{"compound": "zinc silicon nitride (ZnSiN2)", "space_group": "R-3m", "system": "[0001], [11-20] shear strain component = +5.4%", "method": "GGA-PBE", "CBM effective mass [m_0]": 0.37}
{"compound": "ZrGeSi2O8", "space_group": "P3m1", "method": "GGA-PBEsol", "average volume per atom [Å³/atom]": 20.8}
{"compound": "titanium orthosilicate (TiSiO4)", "space_group": "P2", "system": "at a pressure of 5 GPa", "method": "r²SCAN+rVV10", "remark": "doubtful", "orientationally averaged effective hole mass (harmonic average) [m_0]": 3.001}
{"compound": "Pt2BC2", "space_group": "I4/mmm", "method": "SevenNet-l3i5 (machine-learned potential)", "lowest zone-centre optic mode frequency (negative when imaginary) [cm⁻¹]": -361.3}